DFT results

| Crystal | Case | Method | Widest angle at ruthenium between Ru–C and Ru–H bonds [deg] |
|---|---|---|---|
| gaseous RuH(CO)4 | name: tetracarbonylhydridoruthenium | ωB97X-D3(BJ) | 173 |